DFT results

With PBEsol, we obtain for a neutral Ni monovacancy in orthorhombic NiAg₂Cu₅ (#47) (supercell of 32 atoms) an electronic density of states near the Fermi level (within about 0.4 eV) of 0.415 states/eV per atom.
With B3LYP, we obtain for rhombohedral K₃B₆O₁₀Cl (#160) a computed largest E_g near the Fermi energy of 7.112 eV and a computed energy gap between occupied and unoccupied states of 7.112 eV.
Calculations on a (100)-oriented orthorhombic Ga₃NPAs surface (#44) (7.4-Å-thick slab) with r2SCAN yield an ionization potential (IP) of 4.95 eV.
Calculations on a 2D form of trigonal GeI₂ (#164) (2-layer stack) with HSE06 yield a computed band-gap energy of 2.74 eV.
Calculations on a (101̄0)-oriented hexagonal BaO surface (#194) (11.7-Å-thick slab) with vdW-DF2 (remark: doubtful: it includes the strain energy of another functional's geometry) yield a surface formation energy of 0.50 J/m2.
Experiment gives undoped CuInS2 (phase not stated) a band gap of 1.45 eV (photocathode material). Calculations on a Ge-for-In substitution in CuAu-type CuInS₂ (1 of 8 replaced) with HSE06 (remark: doubtful: the moment doesn't fit the electron count, so bands are partly filled on this k-mesh) yield a computed largest E_g near the Fermi energy of 0.380 eV, a computed energy gap between occupied and unoccupied states of 0.000 eV, a total spin magnetic moment of the cell of 0.750 μ_B and a maximum spin magnetic moment on a single atom of 0.121 μ_B.
Calculations on a (111)-oriented L12 Pd₃Ag surface (9.0-Å-thick slab) with HSE06 yield a workfunction of 5.08 eV.
Calculations on a Rh-for-Co substitution in B2 CoAl (#221) (1 of 16 replaced) with LAK (remark: doubtful: it includes the strain energy of another functional's geometry) yield a substitution energy of -1.21 eV.
With PBEsol, we obtain for Rh3S8 (R-3) a cell volume per atom of 16.1 Å³/atom.
With HISS, we obtain for Ag substituting for Pt in SrPtGa3 (I4mm) (1 in 5) an electronic density of states near the Fermi level (within about 0.4 eV) of 0.339 states/eV per atom.
With HSE06, we obtain for a (110)-oriented cubic RhNiCuZn surface (#216) (4.1-Å-thick slab) a computed band-gap energy of 0.00 eV.
With DSH, we obtain for P substituting for Te in Rb4HfTe4 (I-42m) (1 in 16) (remark: doubtful) a computed largest E_g near the Fermi energy of 2.198 eV.